Computed values

Q: What does ωB97M-V//ωB97X-D3(BJ) give for the gas-phase dissociative ionization e⁻ + SO(OH)2 → S(OH)2 + O⁺ + 2 e⁻ (parent molecule: sulfurous acid) (remark: not checked against measurements)?
A: The thermochemical threshold energy at 0 K is 18.71 eV.